{"formula": "Cs2Sr3Ti4O11F2", "sg": "Amm2", "xc": "r²SCAN+rVV10", "G [GPa]": 40, "Young's modulus (Y) [GPa]": 102}
{"formula": "tetragonal Al2In2CsSb3Te2", "sg": "P-4m2", "xc": "r²SCAN+rVV10", "G [GPa]": 20, "Young's modulus (Y) [GPa]": 50}
{"formula": "orthorhombic SrCs2F4", "sg": "Cmce", "xc": "r²SCAN+rVV10", "G [GPa]": 12, "Young's modulus (Y) [GPa]": 33}
{"formula": "tetragonal Al2Ga2TcRe3Si4", "sg": "P4mm", "xc": "DFT-r2SCAN", "G [GPa]": 173, "Young's modulus (Y) [GPa]": 411}
{"formula": "cubic pyrochlore Ti2Bi2O7", "xc": "DFT-r2SCAN", "G [GPa]": 81, "Young's modulus (Y) [GPa]": 213}
{"formula": "orthorhombic CuBS2", "sg": "Pna2_1", "xc": "r²SCAN+rVV10", "G [GPa]": 71, "Young's modulus (Y) [GPa]": 179}
{"formula": "orthorhombic Sb2Se3", "sg": "Pnma", "xc": "r²SCAN+rVV10", "G [GPa]": 14, "Young's modulus (Y) [GPa]": 36}
{"formula": "monoclinic SnTi3O8", "sg": "P2", "xc": "DFT-r2SCAN", "G [GPa]": 92, "Young's modulus (Y) [GPa]": 242}
{"formula": "cubic Al4Fe12C3", "sg": "Im-3m", "xc": "DFT-r2SCAN", "G [GPa]": 89, "Young's modulus (Y) [GPa]": 224}
{"formula": "triclinic Sn4In7Zn4MoSb15I", "sg": "P1", "xc": "r²SCAN+rVV10", "G [GPa]": 20, "Young's modulus (Y) [GPa]": 53}
{"formula": "triclinic Zr2Rb3I7", "sg": "P-1", "xc": "r²SCAN+rVV10", "G [GPa]": 9, "Young's modulus (Y) [GPa]": 24}
{"formula": "TaNiAs2", "sg": "Pnma", "xc": "DFT-r2SCAN", "G [GPa]": 84, "Young's modulus (Y) [GPa]": 216}
{"formula": "orthorhombic HfTl2O3", "sg": "Pnma", "xc": "DFT-r2SCAN", "G [GPa]": 24, "Young's modulus (Y) [GPa]": 59}
{"formula": "ThPI", "sg": "R-3m", "xc": "DFT-r2SCAN", "G [GPa]": 8, "Young's modulus (Y) [GPa]": 21}
{"formula": "orthorhombic TiK2O3", "sg": "Cmcm", "xc": "DFT-r2SCAN", "G [GPa]": 28, "Young's modulus (Y) [GPa]": 73}
{"formula": "monoclinic La11Se8S8", "sg": "C2", "xc": "DFT-r2SCAN", "G [GPa]": 30, "Young's modulus (Y) [GPa]": 77}
{"formula": "Cu3Mg2VO6", "sg": "C2/m", "xc": "r²SCAN+rVV10", "G [GPa]": 57, "Young's modulus (Y) [GPa]": 151}
{"formula": "stannite-type ZnCu2SiSe4", "xc": "DFT-r2SCAN", "G [GPa]": 31, "Young's modulus (Y) [GPa]": 82}
{"formula": "orthorhombic CuNaO2", "sg": "Cmcm", "xc": "r²SCAN+U", "G [GPa]": 26, "Young's modulus (Y) [GPa]": 68}
{"formula": "HfOSe", "sg": "P213", "xc": "DFT-r2SCAN", "G [GPa]": 61, "Young's modulus (Y) [GPa]": 161}
{"formula": "orthorhombic TiNa2RbCsO4", "sg": "Ima2", "xc": "r²SCAN+rVV10", "G [GPa]": 15, "Young's modulus (Y) [GPa]": 39}
{"formula": "rhombohedral Ru4WSc3", "sg": "R-3m", "xc": "DFT-r2SCAN", "G [GPa]": 97, "Young's modulus (Y) [GPa]": 248}
{"formula": "triclinic Al12Gd12O35", "sg": "P1", "xc": "DFT-r2SCAN", "G [GPa]": 119, "Young's modulus (Y) [GPa]": 297}
{"formula": "InMo(PO4)3", "sg": "R-3", "xc": "DFT-r2SCAN", "G [GPa]": 37, "Young's modulus (Y) [GPa]": 89}